{"formula": "AuRhY2", "sg": "#123", "xc": "r2SCAN", "ε2^inter(0.5 eV)": 26, "ε2^inter(0.75 eV)": 28, "ε2^inter(1 eV)": 18, "ε2^inter(1.25 eV)": 8.7, "ε2^inter(1.5 eV)": 9.0, "ε2^inter(2 eV)": 6.5}
{"formula": "HfMg2Zn9", "sg": "#166", "xc": "r2SCAN", "ε2^inter(0.5 eV)": 118, "ε2^inter(0.75 eV)": 47, "ε2^inter(1 eV)": 31, "ε2^inter(1.25 eV)": 35, "ε2^inter(1.5 eV)": 38, "ε2^inter(2 eV)": 26}
{"formula": "Mg2RuZn3", "sg": "R-3m", "xc": "r2SCAN", "ε2^inter(3 eV)": 19, "ε2^inter(5 eV)": 8.1}
{"formula": "CuLa2Ni3Sb4", "sg": "#115", "xc": "r2SCAN", "ε2^inter(0.5 eV)": 68, "ε2^inter(0.75 eV)": 44, "ε2^inter(1 eV)": 22, "ε2^inter(1.25 eV)": 16, "ε2^inter(1.5 eV)": 18, "ε2^inter(2 eV)": 18}